First-principles data

HSE06@PBE run on AlInO3 (R3c), -4.5% uniaxial strain along [11-20], other dimensions held finished: calculated VBM–CBM gap = 4.48 eV